DFT results

r²SCAN run on a-InGaZnO₄ at a low density of 5.24 g/cm³, O atom (neighbours Ga at 1.83 Å (which has 4 O), Zn at 2.03 Å (4 O), In at 2.10 Å (5 O)), no defects, quench #1 (remark: not checked against measurements; a learned potential made the glass) finished: initial-state O 1s core-level shift (CLS) from the mean O binding energy in the defect-free film = -0.16 eV